First-principles data

RPBE//r2SCAN+rVV10 predicts that initially bare ZrN(100), after replacing 4.8 N per nm² by O (0.84 nm² cell) has a work function of 2.27 eV and a change in work function from the unmodified surface of 0.14 eV.
DD-RSH-CAM gives Ga on C's site in Si2CN4 (space group Aea2) (remark: this method missed its lab check on levels) an emission width at 300 K (electron capture at charge 0) of 0.70 eV.
r2SCAN on HSE06 geometries predicts that Tc substituting for Si in beta-Si3N4 (charge +1, spin 1, about Cs symmetry, nucleus: N with 2 Si at 1.73 to 1.75 Å and 1 Tc at 1.88 Å, 1.88 Å from the atom with the most spin, mean of 2 alike) has a quadrupole coupling eQVzz/h of ¹⁴N of -1.74 MHz and a net spin on the atom (in its Voronoi cell) of 0.142 electrons.
PBEsol ΔSCF on r2SCAN+rVV10 geometries predicts that a surface Ti atom (bonded to 5 N, and to S of the adsorbate; 0.1 Å below the adsorbate-free surface's top heavy atom) beside intact adsorbed SO2 on clean TiN(100) slab (adsorbate coverage of 0.86 per nm²) (remark: its lab check passed, but had no case like this) has a core-level Ti 2p3/2 binding-energy shift (relative to the substrate's own line) of -0.02 eV.
r2SCAN meta-GGA predicts that an O atom (bonded to 4 In; 2.73 Å from the defect) at an O vacancy (charge +2; the missing O was bonded to 4 In; nearest metals In at 2.4 Å, In at 2.4 Å, In at 2.5 Å, In at 2.6 Å and Zn at 3.7 Å) in amorphous In-Zn-O with In:Zn = 5:1 (remark: not checked against measurements; a learned potential made the glass; without the cell's charged background, about 0.2 eV higher per unit of positive charge; with the core hole its sign may differ) has an initial-state O 1s binding-energy shift (relative to its element's mean in the defect-free film) of 0.41 eV and an initial-state O 1s binding-energy shift (relative to the same atom without the defect) of 0.40 eV.
BEEF-vdW on rev-vdW-DF2 geometries gives an ordered monolayer of the silanetriol C12H28O3Si (O-H* + R-Si(OH)3 → O-Si(OH)2R* + H2O, R = dodecyl) on hydroxylated monoclinic ZrO2(-111), with 4.5 bridging OH per nm² (2.25 molecules per nm², 1 per cell) (remark: this kind of calculation missed its lab check; such changes were mostly too negative; the silanes aren't cross-linked; protons moved, so the layer isn't quite the equation's product; includes a rearrangement of the surface) a change in work function on coating (the step in the vacuum level, with no band bending) of -0.60 eV.
harmonic transition-state theory on RPBE//rev-vdW-DF2 predicts that SiFI3(ads) → SiFI2(ads) + I(ads) on C54-TiSi2(131) (Si/Ti termination, a < b < c) (remark: it probably has a faster way to split; no saddle, as the path falls straight to the products) has a log10 of the backward rate constant in s⁻¹ (300 °C, per site at unit coverages) of -0.2 and a log10 of the reaction probability per collision from the gas (300 °C) of 0.0.
r2SCAN meta-GGA gives an O atom (bonded to 4 In; 2.80 Å from the defect) at interstitial H (charge -1; as H on metal; nearest metals In at 1.8 Å, In at 1.9 Å, In at 2.8 Å, Ga at 3.1 Å and In at 3.5 Å) in In-Ga-Zn oxide (amorphous, 5:1:6 metal atomic ratio) (remark: not checked against measurements; a learned potential made the glass; usually not the lowest form at this charge; includes a lasting rearrangement of the glass; without the cell's charged background, about 0.2 eV higher per unit of positive charge; with the core hole its sign may differ) an initial-state O 1s binding-energy shift (relative to its element's mean in the defect-free film) of -0.15 eV and an initial-state O 1s binding-energy shift (relative to the same atom without the defect) of -0.21 eV.
r2SCAN+rVV10 predicts that (001)-oriented polar orthorhombic Hf0.5Zr0.5O2 (space group Pca2_1) between short-circuited titanium-terminated TiN(111) electrodes (8 cation planes thick, ordered alloy, rock-salt TiN strained to fit the film, abrupt single-domain model, polarization counted from cubic fluorite, polarized from bottom to top, with one added H atom between cation planes 6 and 7 from the bottom, one per 79 Å², neutral cell, planes counted from the interface that the polarization points away from) (remark: not checked against measurements; the film became distorted at an interface) has a mean cation Bader charge in cation plane 7 of 2.62 e and a mean cation Bader charge in cation plane 8 of 1.94 e.
r2SCAN with a full core hole predicts that an O atom (neighbours Ga at 2.03 Å (which has 5 O), In at 2.08 Å (4 O), In at 2.14 Å (6 O); 2.39 Å from the defect) at an O vacancy (charge +2; the missing O was bonded to 4 In; nearest metals In at 2.2 Å, In at 2.4 Å, In at 2.6 Å, In at 2.7 Å and In at 3.5 Å) in amorphous In-Ga-O with In:Ga = 2:1 (remark: such values missed their lab check; a learned potential made the glass) has a shift of the onset of the O K-edge absorption (relative to the same atom without the defect) of -0.51 eV and a shift of the centroid of the O K-edge absorption (relative to the same atom without the defect) of -0.32 eV.
DD-PBE0 on HSE06 geometries gives a Ga monovacancy neighboring Be substituting for Ga in monoclinic Ga2O3 (charge -1, spin 1/2, on the Ga site with 4 O at a mean 1.84 Å and the Ga site with 6 O at a mean 2.00 Å, about C1 symmetry, nucleus: Ga with 4 O at 1.81 to 1.85 Å, 4.07 Å from the atom with the most spin) (remark: this charge is never the stable one; the ground state is unsure; the isotropic part lacks core polarization) an isotropic ⁶⁹Ga hyperfine coupling a of 4.47 MHz and an axial ⁶⁹Ga hyperfine coupling b (A∥ = a + 2b) of 0.84 MHz.
PBEsol + Kubo-Greenwood gives antisite disorder in Hf2Si (space group I4/mcm, tetragonal) (S_LRO = 0.74, versus 1 for the ordered crystal and 0 for random site occupancy, static ions, orientational average) (remark: not checked against measurements) a residual resistivity of 181 μΩ cm.
DD-r2SCAN gives F on C's site next to a vacancy of C in 4H-SiC (space group P63mc) (on the quasi-cubic site of C and the quasi-cubic site of C, net spin 0 μB at charge +1 and 1 μB at charge 0, in a metastable form at charge +1) (remark: one vibration describes it poorly; such barriers missed their lab check, and real ones can be far lower) a Marcus capture barrier (hole capture at charge 0) of 0.77 eV.
B3LYP-D4/C-PCM predicts that the intermediate in the aqueous cleavage of the Si-O bond of Si(SiH3)3-OH (a cluster model of silicon) by OH⁻ (3 further explicit waters, etchant at 1 mol/L, associative path; at this point: adduct) has a Si-O distance (bond to the leaving group) of 1.700 Å.
DFT-LDA gives layered hexagonal (held flat) ZnO with Be on 25% of the cation sites (clamped to the wurtzite phase's (0001) plane at -1% biaxial strain, one quasi-random Zn36Be12O48 cell) (remark: not checked against measurements) an energy relative to the wurtzite film of 288.2 meV per formula unit.
RPBE at r2SCAN's lattice gives N on O's site next to Ti on Hf's site in HfZrO4 (space group Pc) (polar orthorhombic phase, Hf and Zr in alternate (001) planes, charge +1, at a 3-fold site of O, C1 symmetry, local vibrational mode: the only one, mainly a stretch of O-N) (remark: its lab check passed, but had no case like this; may lie within the host's longitudinal optical band) a harmonic wavenumber of 805 cm-1.
r2SCAN meta-GGA gives O substituting for P neighboring N substituting for P in 3C-GaP (charge -1, C1 symmetry, local vibrational mode: the 3rd highest of 5) (remark: the cell may be too small) a harmonic wavenumber of 486 cm-1, a harmonic wavenumber (64-site cell, one k-point) of 483 cm-1 and a harmonic wavenumber (¹⁵N in place of ¹⁴N at the defect's N) of 471 cm-1.
r2SCAN+rVV10 predicts that α-In2Se3-type AlInSeTe2 monolayer, atomic planes Te/Al/Se/In/Te from bottom to top (reversed state with the fourfold cation uppermost, in-plane lattice held at the polar value, polar state having the fourfold cation beneath) (remark: not checked against measurements) has a Al-Te distance (Al with 6 neighbors) of 2.75 Å, a Al-Se distance (Al with 6 neighbors) of 2.82 Å, a In-Se distance (In with 4 neighbors) of 2.53 Å and a In-Te distance (In with 4 neighbors) of 2.80 Å.
r2SCAN meta-GGA predicts that an interstitial Ag in phosphosilicate glass, one P to every eight Si (defect charge 0, ensemble average over cells) (remark: not checked against measurements; the glass is a bond-switching model) has a barrier to migrate 10 Å from its lowest site of 0.92 eV.
r2SCAN meta-GGA predicts that an O atom (bonded to 3 Ga; 3.72 Å from the defect) at an O vacancy holding one H (charge +1; as H on metal; the missing O was bonded to 3 Ga and 1 Zn; nearest metals Ga at 1.7 Å, Ga at 2.1 Å, Ga at 2.3 Å, Zn at 2.8 Å and Ga at 3.5 Å) in amorphous Ga-Zn-O with Ga:Zn = 5:1 (remark: not checked against measurements; a learned potential made the glass; without the cell's charged background, about 0.2 eV higher per unit of positive charge; with the core hole its sign may differ) has an initial-state O 1s binding-energy shift (relative to its element's mean in the defect-free film) of 0.12 eV and an initial-state O 1s binding-energy shift (relative to the same atom without the defect) of 0.19 eV.
r2SCAN+rVV10 predicts that a 4-layer stack of GaS in AbbA CaaC AccA CbbC stacking (stacking listed bottom to top, anions in uppercase) (remark: not checked against measurements) has a mean electrostatic potential at layer 2's atoms minus layer 1's (from the bottom) of 17.0 mV, an electron transfer upward from layer 1 to layer 2 of -0.54 ×10¹² cm⁻², a mean electrostatic potential at layer 3's atoms minus layer 2's (from the bottom) of 0.0 mV, an electron transfer upward from layer 2 to layer 3 of 0.00 ×10¹² cm⁻², a mean electrostatic potential at layer 4's atoms minus layer 3's (from the bottom) of -17.0 mV and an electron transfer upward from layer 3 to layer 4 of 0.54 ×10¹² cm⁻².
r2SCAN meta-GGA gives a N interstitial in zinc-blende GaAs (space group F-43m, cubic) (charge +1, Cs symmetry, local vibrational mode: the highest of 3, mainly a stretch of Ga-N) (remark: the structure may be metastable in r2SCAN) a harmonic wavenumber of 695 cm-1, a harmonic wavenumber (64-site cell, one k-point) of 689 cm-1 and a harmonic wavenumber (¹⁵N in place of ¹⁴N at the defect's N) of 674 cm-1.
optB88-vdW//rev-vdW-DF2 gives Ru(CH3)Cp(CO)2 adsorbed on Ru(0001) precovered with 1.9 (Cp) per nm² (periodic surface cell of 1.59 square nanometres) (remark: the same calculation in rev-vdW-DF2 missed its lab check on clean surfaces) an adsorption energy (negative if bound) of -2.74 eV.
r2SCAN ΔSCF predicts that a Zn atom (neighbours O at 1.94, 1.94, 1.99 and 2.03 Å; nearest metal Ga at 2.93 Å) in amorphous Ga-Zn oxide (Ga:Zn = 2:1) (defect-free, quenched sample 3) (remark: not checked against measurements; a learned potential made the glass) has a core-level Zn 2p binding-energy shift (relative to its element's mean in the defect-free film) of -0.29 eV.
optB88-vdW//rev-vdW-DF2 gives the reaction IrCp(CO)2(g) + 29/2 O3(g) → Ir(s) + 7 CO2(g) + 29/2 O2(g) + 5/2 H2O(g) (remark: this method missed its lab check, putting depositions too far uphill) an electronic reaction energy of -51.38 eV, a reaction free energy with each gas at 1 bar (200 °C) of -56.71 eV, a reaction free energy with each gas at 1 bar (300 °C) of -57.89 eV and a reaction free energy with each gas at 1 bar (400 °C) of -59.04 eV.
B3LYP-D4/C-PCM predicts that the first-order saddle point for OH⁻-induced cleavage of the Al-N bond of AlCl2(H2O)-NH2 (AlN cluster), in water (3 further explicit waters, etchant at 1 mol/L, hydrolysis; at this point: Al-N breaks) has a Al-N distance (bond to the leaving group) of 2.974 Å and a magnitude of the imaginary frequency of 98 cm-1.
HSE06 on r2SCAN geometries gives a Zn atom (bonded to 3 O and 1 H; to 4 O without the defect; 1.68 Å from the defect) at an O vacancy holding one H (charge +1; as H on metal; the missing O was bonded to 1 Ga and 2 Zn; nearest metals Zn at 1.7 Å, Zn at 1.9 Å, Ga at 2.4 Å, Zn at 2.8 Å and Zn at 2.8 Å) in amorphous Ga-Zn-O with Ga:Zn = 1:5 (remark: such values missed their lab check; a learned potential made the glass) a quadrupole coupling C_Q of ⁶⁷Zn of 22.3 MHz.
r2SCAN+rVV10//rev-vdW-DF2 gives the reaction Si3H8* → SiH3SiHSiH3* + H* on Ni-terminated δ-Ni2Si(100) (axes b < a < c) precovered with 13.4 Si per nm² (1.05 nm² cell) (remark: not checked against measurements; the surface itself rearranges) a reaction energy (each species adsorbed separately) of -1.97 eV.
r2SCAN meta-GGA predicts that germanium at the Σ5 (310)[001] symmetric tilt grain boundary in fcc rhodium (solute concentration at the boundary of 1 atom/0.91 nm²) (remark: not checked against measurements) has a free-surface segregation energy from a substitutional site in bulk Rh (negative if bound) (solute left where the cleavage finds it) of -1.50 eV.
HSE06 on r2SCAN geometries predicts that a Zn atom (bonded to 4 O; 3.63 Å from the defect) at an O vacancy holding two H (charge 0; as two H on metals; the missing O was bonded to 4 In; nearest metals In at 1.7 Å, In at 2.4 Å, In at 2.4 Å, In at 2.8 Å and Zn at 3.7 Å) in amorphous In-Zn-O with In:Zn = 2:1 (remark: such values missed their lab check; a learned potential made the glass; includes a lasting rearrangement of the glass) has a quadrupole coupling C_Q of ⁶⁷Zn of 29.8 MHz.
rev-vdW-DF2 gives the band of the antisymmetric Mo-Cl stretch of Cl bonded to Co and Mo (one mode per cell) at the reacting site after the step MoOCl4 → MoOCl3* + Cl* on bare Co(0001) surface (slab model with a cell area of 0.8 nm²) (remark: the product may have lower forms) a mean length of the stretching bonds of 2.366 Å.
HSE06 on r2SCAN geometries gives a Ga atom (bonded to 4 O; to 5 O without the defect; 2.05 Å from the defect) at an O vacancy (charge +2; the missing O was bonded to 1 In and 2 Ga; nearest metals Ga at 2.1 Å, Ga at 2.4 Å, In at 2.5 Å, Ga at 3.6 Å and Ga at 3.6 Å) in amorphous In-Ga-O with In:Ga = 1:5 (remark: such values missed their lab check; a learned potential made the glass; includes a lasting rearrangement of the glass) a quadrupole coupling C_Q of ⁷¹Ga of -9.0 MHz.